The (010) face of Al₄CuTi (space group Amm2, no. 38) (t_film = 7.9 Å) was studied in EAM (force field), where its surface energy equals 1.1 J/m2.